First-principles data

PBEsol run on BaLa2Se3 in P-3m1 finished: formation energy = -2.03 eV atom⁻¹
rVV10 run on ordered Zr0.5Ti0.5I2 in Cm, atomically thin sheet, 1 layer finished: m_e* = 0.81 m0
PBEsol run on Ti5Sn, (100) film, about 8 Å thick, with Hf for the outermost Ti finished: electron work function = 4.25 eV
PBEsol run on Cu2LaSb2Sr in P-3m1, (11-20) slab, 4.4 Å film finished: calculated energy band gap = 0.00 eV
HSE06 run on BeSnPAs in Cc, neutral As vacancy, 32-atom cell, from the pure elements (remark: doubtful: it includes the strain energy of another functional's geometry) finished: defect formation enthalpy ΔH_f = 2.36 eV
rev-vdW-DF2 run on SSeW in Pnma, atomically thin sheet, 1 layer finished: hole effective mass (harmonic mean over directions) = 0.415 m0
MACE-MPA-0 (machine-learned potential) run on MnPd3Al4 in P4/mmm finished: V/N = 14.0 Å³ per atom
r2SCAN run on C2La3N3Rh2 in I4/mmm, silicon atom occupying a carbon lattice site, 1 in 10 finished: electronic density of states near the Fermi level (within about 0.4 eV) = 0.266 states/eV per atom
r2SCAN run on ordered Na0.75Li0.25S in C222 finished: V/N = 26.5 Å³ per atom
HSE06 run on Ti5In4Al in P4/mmm, (110) surface, 8.3 Å film finished: calculated energy band gap = 0.00 eV
rVV10 run on Mn2S6Ta in C2/m finished: min. optical phonon freq. at Γ (imag. as negative) = 30.95 1/cm
PBEsol run on Cl8KPbRb2Sn in P-1 finished: V/N = 40.2 Å³ per atom